First-principles data

hafnium platinum germanide (HfPtGe2) in No. 31 was studied in GGA-PBE, where its lattice constant a equals 3.858 Å, its lattice constant b equals 5.844 Å, its lattice constant c equals 6.467 Å, its density equals 11.82 g/cm³, its mean distance to the nearest neighbour equals 2.645 Å and its shortest distance between two atoms equals 2.606 Å.

Niobium incorporated on the tantalum sublattice in aluminum tantalum oxide (AlTaO4) in No. 109 (on 1 of 6 sublattice sites) was studied in r2SCAN meta-GGA, where its lattice constant a equals 6.469 Å, its lattice constant c equals 5.919 Å, its mean distance from the doped site to its 6 nearest neighbours equals 1.986 Å and its change in volume per atom equals -0.038 %.

Within DFT-LDA, intermetallic MnCo2 in No. 164 is found to have a lattice constant a of 2.394 Å and a lattice constant c of 5.879 Å.

Within GGA-PBE, phosphorus incorporated on the germanium sublattice in SnGeSi6 in No. 111 (on 1 of 4 sublattice sites) is found to have a lattice constant a of 5.610 Å, a lattice constant c of 5.673 Å, a mean distance from the doped site to its 4 nearest neighbours of 2.376 Å and a change in volume per atom of -1.121 %.